Simulation summary

| compound | case | functional | remark | result |
|---|---|---|---|---|
| amorphous Al2O3 with 7.2 OH per nm² | band of the rock of CH3 bonded to Si (the higher in wavenumber of 2 such; 3 modes per cell) at the reacting site after the step O-H* + SiMe3(NMe2) → O-SiMe3* + HNMe2, 1.1 nm² cell | rev-vdW-DF2 | such values missed their lab check in r2SCAN+rVV10; one small patch, and a learned potential made the glass; the product may have lower forms | intensity-weighted band center in the harmonic approximation 833 cm⁻¹ |
| baddeleyite (ZrO2) | nearest-neighbor C_O–Mg_Zr pair, charge +4, at a 3-fold site of O, C1 symmetry, local vibrational mode: the 3rd highest of 3, mostly of atoms other than the defect's C | PBEsol at r²SCAN's lattice | its lab check passed, but had no case like this | harmonic vibrational wavenumber 1066 cm⁻¹ |